First-principles data

According to HSE, WMoSeTe3 in P3m1 has a theoretical maximum gap around the Fermi energy of 0.574 eV and a theoretical E_gap (HOMO-LUMO) of 0.574 eV.
According to r²SCAN, the Zn_Ca defect in calcium metagermanate perovskite in Pnma (site fraction 1/8) has a theoretical maximum gap around the Fermi energy of 2.870 eV and a theoretical E_gap (HOMO-LUMO) of 2.870 eV.